Calculated properties

1. TiPdNi2Ge2 (space group P4mm): PET-OMat-S (machine-learned potential) lowest zone-center optical phonon frequency (negative if imaginary) 84.71 cm⁻¹
2. Y3ScGeBiSe2 (space group Pm, No. 6): HSE06 lowest zone-center optical phonon frequency (negative if imaginary) 73.91 cm⁻¹
3. KTlCdSnTe4 (space group I222, No. 23): PBEsol lowest zone-center optical phonon frequency (negative if imaginary) 22.95 cm⁻¹
4. Ir5Cu (space group P4/mmm, No. 123): PBEsol lowest zone-center optical phonon frequency (negative if imaginary) 73.93 cm⁻¹
5. HfCrAl6 (space group P4/mmm, No. 123): MACE-MPA-0 (machine-learned potential) lowest zone-center optical phonon frequency (negative if imaginary) 127.0 cm⁻¹
6. PdAuGa2 (space group P4/mmm): HSE03 lowest zone-center optical phonon frequency (negative if imaginary) 42.73 cm⁻¹
7. tetragonal BaCu2S2, +0.75% uniaxial strain along [110]: PBEsol lowest zone-center optical phonon frequency (negative if imaginary) 72.34 cm⁻¹
8. UAu2 (space group Cmcm, No. 63): SevenNet-0 (machine-learned potential) (remark: doubtful: it relaxed to a cell whose proportions differ from the given one's by over 8%) lowest zone-center optical phonon frequency (negative if imaginary) 16.45 cm⁻¹
9. C10H8Br2Cl2N2Pt (space group P-1, No. 2): PET-MAD-S 1.6+D3(BJ) (machine-learned potential) lowest zone-center optical phonon frequency (negative if imaginary) 36.32 cm⁻¹
10. BaAuCu2 (space group R-3m, No. 166): PET-OMat-S (machine-learned potential) lowest zone-center optical phonon frequency (negative if imaginary) 42.07 cm⁻¹
11. BeZn3Se2Te2 (space group Pmm2, No. 25): SG4 lowest zone-center optical phonon frequency (negative if imaginary) 49.15 cm⁻¹, strong-absorption edge at α = 10 × 10⁴ cm⁻¹ 2.514 eV, reflectivity at 589 nm 28.47 %, n(589 nm) 3.278, k at 589 nm 0.165, n(193 nm) 1.626
12. Fe6CN2 (space group P-31m, No. 162): SevenNet-0 (machine-learned potential) lowest zone-center optical phonon frequency (negative if imaginary) 121.4 cm⁻¹
13. scheelite-type NaO4I, +0.5% biaxial strain in the (001) plane: PBEsol lowest zone-center optical phonon frequency (negative if imaginary) 88.14 cm⁻¹, orientationally averaged electronic relative permittivity εr,∞ 3.336, zero-frequency electronic refractive index (directional average) 1.827; vs experiment: unstrained NaO4I (H0_4, tetragonal, I41/a): refractive index = 1.743 (at 589 nm, along c)
14. Cd3Hg2S4Se (space group Imm2, No. 44): PET-MAD-S 1.6 (machine-learned potential) lowest zone-center optical phonon frequency (negative if imaginary) -103.4 cm⁻¹
15. orthorhombic PbCl2, +1.5% shear strain between [010] and [100]: PBEsol lowest zone-center optical phonon frequency (negative if imaginary) 23.90 cm⁻¹, orientationally averaged electronic relative permittivity εr,∞ 5.196, zero-frequency electronic refractive index (directional average) 2.280; vs experiment: unstrained PbCl2 (Pnma): electronic permittivity = 4.5 (square of refractive index); unstrained PbCl2 (cotunnite, Pnma): refractive index = 2.199 (at 589 nm)
16. Ti6Sc2N (space group P-3m1, No. 164): HSE03 lowest zone-center optical phonon frequency (negative if imaginary) 130.1 cm⁻¹
17. TiTaO4 (space group I-4m2, No. 119): CHGNet 0.3.0 (machine-learned potential) lowest zone-center optical phonon frequency (negative if imaginary) 33.67 cm⁻¹
18. Cs2Sn2STe2 (space group C2/m, No. 12): MACE-MPA-0+D3(BJ) (machine-learned potential) lowest zone-center optical phonon frequency (negative if imaginary) 28.71 cm⁻¹
19. PbGe2SeTe2 (space group Cm): PET-OMat-S (machine-learned potential) lowest zone-center optical phonon frequency (negative if imaginary) 30.67 cm⁻¹
20. La2Y4Li5Au (space group I4/mmm, No. 139): SevenNet-l3i5 (machine-learned potential) lowest zone-center optical phonon frequency (negative if imaginary) -32.31 cm⁻¹
21. FeCo4Pd (space group P6/mmm, No. 191): PBEsol lowest zone-center optical phonon frequency (negative if imaginary) 83.20 cm⁻¹
22. RuPd4PtSi3 (space group Amm2, No. 38): PBEsol lowest zone-center optical phonon frequency (negative if imaginary) 64.62 cm⁻¹
23. CTe2 (space group Cmce, No. 64): r2SCAN+D3(BJ) lowest zone-center optical phonon frequency (negative if imaginary) 28.07 cm⁻¹
24. Ge2BiSbS6 (space group Cm): PET-MAD-S 1.6 (machine-learned potential) lowest zone-center optical phonon frequency (negative if imaginary) 34.69 cm⁻¹
25. PtRh4 (space group I4/m, No. 87): SevenNet-0 (machine-learned potential) lowest zone-center optical phonon frequency (negative if imaginary) 98.13 cm⁻¹
26. Zn3Hg2STe4 (space group R3m, No. 160): r2SCAN lowest zone-center optical phonon frequency (negative if imaginary) 16.37 cm⁻¹
27. LiBGeO4 (space group I-4, No. 82), -0.5% biaxial strain in the (110) plane: PBEsol lowest zone-center optical phonon frequency (negative if imaginary) 230.2 cm⁻¹, orientationally averaged electronic relative permittivity εr,∞ 3.057, zero-frequency electronic refractive index (directional average) 1.748; vs experiment: unstrained LiBGeO4 (I-4): refractive index = 1.6914 (at 589 nm, greatest principal value)
28. Hf2TiWC4 (space group C2/m, No. 12): SevenNet-0 (machine-learned potential) lowest zone-center optical phonon frequency (negative if imaginary) 89.65 cm⁻¹
29. Sc2In3YP6 (space group P3m1, No. 156): MACE-MPA-0 (machine-learned potential) lowest zone-center optical phonon frequency (negative if imaginary) 39.71 cm⁻¹
30. MoRh2Al3 (space group P4/mmm, No. 123): PET-OMat-S (machine-learned potential) lowest zone-center optical phonon frequency (negative if imaginary) 110.2 cm⁻¹
31. W2GaC (space group R-3m): SevenNet-0 (machine-learned potential) (remark: doubtful: it relaxed to a cell whose proportions differ from the given one's by over 8%) lowest zone-center optical phonon frequency (negative if imaginary) 75.27 cm⁻¹
32. W4PtGaS8 (space group F-43m, No. 216): PBEsol lowest zone-center optical phonon frequency (negative if imaginary) 96.78 cm⁻¹